Computed values

[GGA-PBE] V2NbMoO8 in Cmmm, biaxially strained by -2% in the (100) plane: largest O–ligand distance in the first coordination shell = 2.015 Å, out-of-plane strain normal to (100) = 0.684 %
[GGA-PBEsol] Na2SiO3 in Cmc2_1: largest O–ligand distance in the first coordination shell = 1.693 Å
[GGA-PBE] NdOCl in Cmme, +2% [100] uniaxial strain: largest O–ligand distance in the first coordination shell = 2.346 Å, ⟨ε⊥⟩ = -0.656 %
[GGA-PBE] ZrSi2O6 in C222, biaxially strained by +4.5% in the (001) plane: largest O–ligand distance in the first coordination shell = 1.645 Å, out-of-plane strain normal to (001) = -5.981 %
[GGA-PBEsol] Zn4S3O in Cm, +2.4% biaxial strain in the (010) plane: largest O–ligand distance in the first coordination shell = 2.118 Å, out-of-plane strain normal to (010) = -1.986 %
[GGA-PBE] MnVO4 in P2_1/c, biaxially strained by +2.4% in the (010) plane: largest O–ligand distance in the first coordination shell = 1.987 Å, out-of-plane strain normal to (010) = -3.064 %
[r²SCAN] HfZrTiSiO8 in P2, biaxially strained by +1% in the (100) plane: largest O–ligand distance in the first coordination shell = 2.366 Å, out-of-plane strain normal to (100) = -1.141 %
[GGA-PBE] GeSiN2O in Cm, biaxially strained by -2.25% in the (001) plane: largest O–ligand distance in the first coordination shell = 1.769 Å, out-of-plane strain normal to (001) = 0.507 %
[GGA-PBEsol] TiSiO4 in P2, -1.5% [001] uniaxial strain: largest O–ligand distance in the first coordination shell = 1.812 Å, ⟨ε⊥⟩ = 0.085 %
[GGA-PBEsol] ScCu2InO4 in P2/m, -1.5% uniaxial strain along [100]: largest O–ligand distance in the first coordination shell = 1.825 Å, ⟨ε⊥⟩ = 0.378 %
[GGA-PBE] TiVO4 in Cmmm, biaxially strained by +1.5% in the (100) plane: largest O–ligand distance in the first coordination shell = 2.060 Å, out-of-plane strain normal to (100) = -0.534 %
[GGA-PBEsol] SrRuO3 in Cmcm: largest O–ligand distance in the first coordination shell = 2.031 Å